Calculated properties

* monoclinic PbS5 (space group P21/m), (102) facet: r2SCAN+rVV10 E_surf 0.22 J/m²
* tetragonal Cs4TeI2 (space group I4/mmm): r2SCAN+rVV10 volumetric mass density 4.14 g cm⁻³, energy relative to the most stable decomposition products 39 meV per atom, cohesion energy 2.75 eV per atom